Simulation summary

PBE0-D3(BJ) predicts that the gas-phase reaction Rh(EtCp)(cod) → Rh(cod) + EtCp (cod: 1,5-cyclooctadiene) has a shortest Rh-C distance to the leaving ligand in the reactant of 2.212 Å, a longest Rh-C distance to the leaving ligand in the reactant of 2.283 Å, a total Wiberg-Mayer bond order to the leaving ligand of 1.07, a Bader charge on the leaving ligand in the reactant of -0.25 e and an electronic dissociation energy to unrelaxed fragments of 426 kJ/mol.
PBE0-D3(BJ) gives the gas-phase reaction RhCp(C2H4)2 → RhCp(C2H4) + C2H4 a shortest Rh-C distance to the leaving ligand in the reactant of 2.106 Å, a longest Rh-C distance to the leaving ligand in the reactant of 2.109 Å, a total Wiberg-Mayer bond order to the leaving ligand of 1.07, a Bader charge on the leaving ligand in the reactant of -0.14 e and an electronic dissociation energy to unrelaxed fragments of 256 kJ/mol.
PBE0-D3(BJ) predicts that the gas-phase reaction Rh(C5Me5)(cod) → Rh(C5Me5) + cod (cod: 1,5-cyclooctadiene) has a shortest Rh-C distance to the leaving ligand in the reactant of 2.095 Å, a longest Rh-C distance to the leaving ligand in the reactant of 2.109 Å, a total Wiberg-Mayer bond order to the leaving ligand of 1.99, a Bader charge on the leaving ligand in the reactant of -0.29 e and an electronic dissociation energy to unrelaxed fragments of 521 kJ/mol.